hexagonal WNbS2Se2 in P-6m2, Cl on the S site, 1 in 8
functional: PBE+D3(BJ)
density of states within about 0.4 eV of the Fermi level: 0.470 states/eV per atom

monoclinic MoW2NbS8 in Cm, P on the S site (site 6 of 8), 12.5% P
functional: GFN1-xTB (tight binding)
remark: doubtful: it relaxed to a cell whose proportions differ from the given one's by over 8%
density of states within about 0.4 eV of the Fermi level: 0.274 states/eV per atom

tetragonal In4CuAu in I422
functional: r2SCAN+rVV10
density of states within about 0.4 eV of the Fermi level: 0.329 states/eV per atom

orthorhombic Mo3WN2 in Pmm2, neutral C interstitial defect, 24-atom cell
functional: r²SCAN
density of states within about 0.4 eV of the Fermi level: 0.501 states/eV per atom

trigonal Sn2S3Te in P3m1
functional: r2SCAN+D3(BJ)
remark: doubtful
density of states within about 0.4 eV of the Fermi level: 0.194 states/eV per atom

orthorhombic Ag5Mg2 in Immm, Au on the Mg site, 10% Au
functional: GGA-PBEsol
density of states within about 0.4 eV of the Fermi level: 0.279 states/eV per atom

CuAu7 in Fm-3m
functional: GGA-PBE
density of states within about 0.4 eV of the Fermi level: 0.300 states/eV per atom

orthorhombic Cd3Nb2Sb2P2 in Cmm2
functional: LAK
density of states within about 0.4 eV of the Fermi level: 0.598 states/eV per atom

Fe3CoNi8 in Pmmm
functional: SCAN
density of states within about 0.4 eV of the Fermi level: 0.521 states/eV per atom
spin polarisation near the Fermi level: -44.28 %
largest spin moment on one atom: 3.204 μB

orthorhombic NiCoW2 in Pmmm
functional: GGA-PBE
density of states within about 0.4 eV of the Fermi level: 0.775 states/eV per atom

Ge3Si2C in P3m1, neutral O interstitial, 24-atom cell
functional: LAK
density of states within about 0.4 eV of the Fermi level: 0.072 states/eV per atom

triclinic Mo6Ti in P-1, neutral C interstitial defect, 28-atom cell
functional: r2SCAN+D3(BJ)-ATM
density of states within about 0.4 eV of the Fermi level: 0.577 states/eV per atom

L21 AlFeCo2, neutral Fe-site vacancy, 32-atom cell
functional: GGA-PBEsol
remark: doubtful: the average over energy may be far from the value at the Fermi level itself, and can even change the other way
density of states within about 0.4 eV of the Fermi level: 0.513 states/eV per atom
spin polarisation near the Fermi level: -8.96 %

monoclinic MoSi3C4 in Cm, P on the Si site (site 5 of 6), 1 in 12
functional: GGA-PBEsol
density of states within about 0.4 eV of the Fermi level: 0.259 states/eV per atom

cubic AlAuLaMg in F-43m, neutral La on the Al site, 32-atom cell
functional: revPBE
density of states within about 0.4 eV of the Fermi level: 0.508 states/eV per atom

orthorhombic WSiGe in Pmmn
functional: GGA-PBE
density of states within about 0.4 eV of the Fermi level: 0.216 states/eV per atom

trigonal TaSSe in P3m1, As on the Se site (site 4 of 4), 25% As
functional: DFT-LDA
density of states within about 0.4 eV of the Fermi level: 0.738 states/eV per atom

C54 TiSi2 in Fddd, neutral N interstitial, under -3% of biaxial strain in the (010) plane, 36-atom cell
functional: DFT-LDA
density of states within about 0.4 eV of the Fermi level: 0.338 states/eV per atom

monoclinic Cu2H in C2/m, neutral H-site vacancy, 36-atom cell
functional: r²SCAN
density of states within about 0.4 eV of the Fermi level: 0.176 states/eV per atom

BaZrTe6 in Amm2, neutral Zr interstitial, 32-atom cell
functional: PBE+D3(BJ)
density of states within about 0.4 eV of the Fermi level: 0.375 states/eV per atom

CoNiTe2 in P-3m1
functional: GGA-PBEsol
density of states within about 0.4 eV of the Fermi level: 0.816 states/eV per atom

InNbSe2Te2 in P2/m
functional: rev-vdW-DF2
remark: doubtful: the average over energy may be far from the value at the Fermi level itself, and can even change the other way
density of states within about 0.4 eV of the Fermi level: 0.443 states/eV per atom

AlV2C MAX phase, Sn on the Al site, 1 in 8
functional: PW91
density of states within about 0.4 eV of the Fermi level: 0.580 states/eV per atom

Li2RhGa in F-43m, neutral Li vacancy (next to 4 Ga and 4 Li), 32-atom cell
functional: GGA-PBE
density of states within about 0.4 eV of the Fermi level: 0.332 states/eV per atom